r2SCAN+rVV10 run on polar Pca2₁ ZrO2 containing Mg on 3.12% of cation sites together with compensating O-site vacancies on 1.56% of O sites, (001) film at 0% biaxial strain, one quasi-random Zr31MgO63 cell finished: average dynamical charge of Mg, Born (transverse) = 2.28 e, average dynamical charge of Zr, Born (transverse) = 5.34 e, average dynamical charge of O, Born (transverse) = -2.66 e
r2SCAN+rVV10 run on Mg-doped m-Hf0.5Zr0.5O2 (P21/c), 3.12 cat% Mg, with 1.56% compensating O vacancies, clamped to the polar phase's (111) plane at +2% biaxial strain, in its own lowest orientation, one quasi-random Zr16Hf15MgO63 cell finished: average dynamical charge of Mg, Born (transverse) = 2.28 e, average dynamical charge of Hf, Born (transverse) = 5.17 e, average dynamical charge of Zr, Born (transverse) = 5.24 e, average dynamical charge of O, Born (transverse) = -2.60 e
r2SCAN+rVV10 run on Mg/W co-doped tetragonal Hf0.5Zr0.5O2 (P42/nmc) with 3.12% Mg and 3.12% W on the cation sites, stress-free, one quasi-random Hf15Zr15MgWO64 cell (remark: the cell is held, and may deform if free) finished: average dynamical charge of Mg, Born (transverse) = 2.31 e, average dynamical charge of Hf, Born (transverse) = 5.32 e, average dynamical charge of Zr, Born (transverse) = 5.39 e, average dynamical charge of W, Born (transverse) = 6.28 e, average dynamical charge of O, Born (transverse) = -2.64 e
r2SCAN+rVV10 run on polar Pca2₁ Hf0.5Zr0.5O2 containing Mg on 3.12% of cation sites together with compensating O-site vacancies on 1.56% of O sites, stress-free, one quasi-random Zr16Hf15MgO63 cell finished: average dynamical charge of Mg, Born (transverse) = 2.26 e, average dynamical charge of Hf, Born (transverse) = 5.21 e, average dynamical charge of Zr, Born (transverse) = 5.30 e, average dynamical charge of O, Born (transverse) = -2.62 e